At the r2SCAN level, ScNiB (Cmcm) (no spin) shows a volume of 12 A^3/atom.
According to r2SCAN, GdRu$_{5}$Si$_{3}$B (P4/nmm) has a crystal density of 8.85 g cm⁻³, an E$_{hull}$ (compound itself excluded from the hull) of 119 meV atom⁻¹, a cohesion energy of 6.12 eV per atom and a total DOS at the Fermi energy of 0.50 per eV per atom.
At the PBE level, Sc$_{3}$V$_{2}$Si$_{3}$ (P6$_{3}$/mcm) shows a formation energy from the elements of -0.7 eV per atom.
At the PBE level, SiC (R-3m) shows a crystal density of 3.00 g cm⁻³, an E$_{hull}$ (compound itself excluded from the hull) of 334 meV atom⁻¹ and a cohesion energy of 6.08 eV per atom. In experiments on SiC (3C, F-43m), the cohesive energy is 1239.9 kJ/mol (298 K, enthalpy of atomisation from thermochemical data). In experiments on SiC (phase not stated), the density is 3.2 g/cm³ (fiber).
At the HSE06 level, KCdAs (P4/nmm) shows a theoretical band gap E$_{g}$ of 0.9 eV.
At the r2SCAN level, BaAs$_{2}$O$_{6}$ (P-31m) shows a B$_{0}$ of 120 GPa.
According to r2SCAN, Ruddlesden–Popper Sr3Ti2O7 (I4/mmm) has a B$_{0}$ of 154 GPa.
At the r2SCAN+rVV10 level, AsI$_{3}$ (Pnma) shows a theoretical band gap E$_{g}$ of 2.1 eV. Experiment gives AsI3 (R-3) a band gap of 2.31 eV (90 K, indirect, optical absorption).